Computed values

HSEsol run on CuIn2Ni in P4/mmm, no. 123, cell parameters taken from Mg2NiCu finished: theoretical band gap = 0.00 eV
DFT-HSE06 run on Fr2AgYBr2Cl4 in I4/mmm finished: theoretical min. direct gap = 5.467 eV
DFT-PBEsol run on Al2In in Pmmn finished: E_f = 0.12 eV/atom
rev-vdW-DF2 run on Pt2Sc3 in P-3m1, no. 164 finished: D(E) averaged from about 0.2 eV below to about 0.2 eV above EF = 0.552 states/eV per atom
DFT-PBEsol run on GeTe3 in P4/mmm, no. 123 finished: average volume per atom = 28.9 Å³ per atom
mBEEF run on Ag5Ca in F-43m, no. 216 finished: average volume per atom = 20.2 Å³ per atom
PBEsol+SOC run on AuTiZn in P4mm, no. 99 finished: D(E) averaged from about 0.2 eV below to about 0.2 eV above EF = 0.912 states/eV per atom, largest on-site spin moment = 0.280 μ_B, largest absolute orbital contribution to an atom's magnetic moment = 0.003 μ_B
DFT-PBEsol run on TiMo2TaSi4 in Pmm2 finished: average volume per atom = 14.8 Å³ per atom